Y$_2$HfAs$_3$ (P-3m1), lattice parameters set to Y$_2$HfP$_3$ values by r2SCAN → intrinsic resistivity at 300 K 20 μΩ·cm
NiSnF$_6$ (R-3) by DD-r2SCANH → largest on-site spin moment 1.861 μB